Computed values

According to r2SCAN meta-GGA, gamma-Sr₂GeSe₄ has a largest principal value of the r2SCAN BTE lattice thermal conductivity tensor at 300 K of 0.51 W/m-K.
According to r2SCAN meta-GGA, Ti₂BC (Cmcm) has a magnetic moment per atom of 0.00 Bohr magnetons per atom.
According to OFR2, RhPt₃ (I4/mmm) has a crystallographic density D_x of 19.42 g/cc and a total DOS at the Fermi energy of 2.02 per eV per atom.
According to r2SCAN meta-GGA, ZnNi₂O₄ (I4₁/amd) has an enthalpy of formation of -1.27 eV/atom.
At the r2SCAN meta-GGA level, Er4PtCd (F-43m) shows an enthalpy of formation of -0.70 eV/atom.
At the Boltzmann equation in r2SCAN level, Ge₃P₄ (P4̄3m) shows an off-diagonal share of the lattice thermal conductivity at 300 K from r2SCAN Boltzmann transport of 0.47 %, a ratio of largest to smallest principal lattice thermal conductivity at 300 K from the phonon Boltzmann equation at the r²SCAN level of 1.00, a smallest principal value of the lattice thermal conductivity tensor at 300 K from the Boltzmann transport equation with r²SCAN of 24.62 W/m-K, an average phonon broadening relative to mode frequency at 300 K from the BTE with the r2SCAN functional of 0.28 % and a mean phonon thermal conductivity at 300 K calculated with the r2SCAN functional of 24.62 W/m-K.
According to DFT (PBEsol), SrCu₂As₂ (I4/mmm) has a magnetic moment per atom of 0.00 Bohr magnetons per atom.
At the r2SCAN meta-GGA level, Hg₂CdTe₂Se(130) surface (Imm2) shows a γ_surf of 0.20 J/m2.
According to Boltzmann equation in r2SCAN, manganese metatitanate-I (temperature: 300) (remark: without scattering by spins) has an orientation-averaged phonon thermal conductivity at 300 K from r²SCAN Boltzmann transport calculations of 7.88 W/m-K, a smallest principal value of the lattice thermal conductivity tensor at 300 K from the Boltzmann transport equation with r²SCAN of 7.19 W/m-K and a ratio of largest to smallest principal lattice thermal conductivity at 300 K from the phonon Boltzmann equation at the r²SCAN level of 1.14.
At the r2SCAN meta-GGA level, Cs₄KLiGa₂F₁₂ (R3̄m) shows an enthalpy of formation of -3.09 eV/atom.
According to r2SCAN meta-GGA, Mg2NiIn8 (P4/mmm) has a B_0 of 52 GPa.
At the HSE06 hybrid DFT level, In₃SnO₆ (R3̄) shows a cell volume per atom of 13.4 Å³/atom.
According to Meep, on r2SCAN, LiPb₃O₆ (R3) has a polarization extinction ratio (PER) of the wire grid at 248 nm of 15.8 dB and a 248 nm transmittance as a wire-grid polarizer of 51 %.
At the r2SCAN meta-GGA level, HfTaN(011̄1) surface (P3m1) shows a γ_surf of 2.13 J/m2.
At the DD-r2SCANH with spin-orbit coupling level, Mg₅SeS₄ (C2/m) shows a computed band gap of 4.18 eV.
At the r2SCAN with the gap of HSE06, with independent particles level, Ba₂HfTiO₆ (P4mm) (gap: HSE06, wavelength: 532, pitch: 239, height: 266) shows a film n at 532 nm of 2.16 and a film extinction coefficient at 532 nm of 0.00.